Simulation summary

PET-OMat-S (machine-learned potential) predicts that SrBaSi (P42/mmc) has a lowest optical phonon at the zone centre (negative if imaginary) of 22.15 cm⁻¹. DFT-r2SCAN predicts that Al3GaS4Se2 (No. 8) has a lowest optical phonon at the zone centre (negative if imaginary) of 61.68 cm⁻¹. PET-OMAD-S (machine-learned potential) gives In2Ga2P3Sb (No. 160) a lowest optical phonon at the zone centre (negative if imaginary) of 40.60 cm⁻¹. DFT-PBEsol predicts that TaRhGe (No. 216) has a lowest optical phonon at the zone centre (negative if imaginary) of 183.8 cm⁻¹, a mean electronic relative permittivity of 19.32, a long-wavelength refractive index (mean over directions) of 4.396 and a birefringence (extraordinary less ordinary index) of 0.000. DFT-r2SCAN predicts that Ba2SrCaSe4 (P2/m) has a lowest optical phonon at the zone centre (negative if imaginary) of 59.90 cm⁻¹, a mean electronic relative permittivity of 4.879 and a long-wavelength refractive index (mean over directions) of 2.209. vdW-DF2 predicts that Mg3GaO (No. 221) has a lowest optical phonon at the zone centre (negative if imaginary) of 142.0 cm⁻¹. DFT-PBEsol predicts that ZnGa2GeN4 (I-42m) has a lowest optical phonon at the zone centre (negative if imaginary) of 176.1 cm⁻¹, a mean lattice thermal conductivity at 300 K of 83.72 W/(m K), a lattice thermal conductivity across the c axis at 300 K of 81.91 W/(m K), a lattice thermal conductivity along the c axis at 300 K of 87.34 W/(m K) and a mean lattice thermal conductivity at 300 K with a single isotope of each element of 93.24 W/(m K). DFT-PBEsol gives K3TaS4 (No. 215) a lowest optical phonon at the zone centre (negative if imaginary) of 37.42 cm⁻¹, a mean lattice thermal conductivity at 300 K of 0.469 W/(m K) and a mean lattice thermal conductivity at 300 K with a single isotope of each element of 0.469 W/(m K). DFT-r2SCAN gives Pb2Cd2S3Te (No. 6) a lowest optical phonon at the zone centre (negative if imaginary) of 23.08 cm⁻¹. DFT-PBEsol predicts that Mg6Ga3Si2Ge (No. 5) (-2.4% (001) biaxial strain, out-of-plane dimension fixed) has a lowest optical phonon at the zone centre (negative if imaginary) of 77.58 cm⁻¹. DFT-HSE06 gives BaAg2InSn (I-4m2) a lowest optical phonon at the zone centre (negative if imaginary) of 50.23 cm⁻¹. DFT-PBEsol predicts that Au2Mg3 (R-3m) has a lowest optical phonon at the zone centre (negative if imaginary) of 37.03 cm⁻¹.